Computed values

Co segregated to the Σ7 (21-30)[0001] symmetric tilt GB in hexagonal close-packed Ru, segregant areal density 1.64 nm^-2
functional: r2SCAN meta-GGA
remark: this method missed its lab check
most negative segregation energy among the sites, from the most stable site in bulk Ru (negative = attractive): -0.58 eV